Q: What does anisotropic Eliashberg theory in r2SCAN give for GaNb₅B₂ (space group I4/mcm, #140)?
A: The r2SCAN superconducting critical temperature from the anisotropic Eliashberg equations with any spin–orbit coupling (SOC) correction applied is 0.0 K.

Q: What does anisotropic Eliashberg theory in r2SCAN give for Ni₄LiSi (space group Cmmm, #65)?
A: The r2SCAN superconducting critical temperature from the anisotropic Eliashberg equations with any spin–orbit coupling (SOC) correction applied is 0.0 K.

Task: estimate the anisotropic Eliashberg theory in r2SCAN result for In₄As₃S (space group I4̄2m, #121).
Answer: r2SCAN superconducting critical temperature from the anisotropic Eliashberg equations with any spin–orbit coupling (SOC) correction applied 0.4 K

Q: What does anisotropic Eliashberg theory in r2SCAN give for Zr₆CO₂ (space group P3̄1m, #162)?
A: The r2SCAN superconducting critical temperature from the anisotropic Eliashberg equations with any spin–orbit coupling (SOC) correction applied is 13.5 K.

Task: estimate the anisotropic Eliashberg theory in r2SCAN result for RhMg₃La (space group P2₁/m, #11).
Answer: r2SCAN superconducting critical temperature from the anisotropic Eliashberg equations with any spin–orbit coupling (SOC) correction applied 0.2 K

Task: estimate the anisotropic Eliashberg theory in r2SCAN result for Ru₅Sc₆ (space group Immm, #71).
Answer: r2SCAN superconducting critical temperature from the anisotropic Eliashberg equations with any spin–orbit coupling (SOC) correction applied 0.0 K

Task: estimate the anisotropic Eliashberg theory in r2SCAN result for Ga₅Ag₅Sr₂ (space group Pmmm, #47).
Answer: r2SCAN superconducting critical temperature from the anisotropic Eliashberg equations with any spin–orbit coupling (SOC) correction applied 2.5 K

Task: estimate the anisotropic Eliashberg theory in r2SCAN result for In₄PdMg (space group I4/mcm, #140).
Answer: r2SCAN superconducting critical temperature from the anisotropic Eliashberg equations with any spin–orbit coupling (SOC) correction applied 0.9 K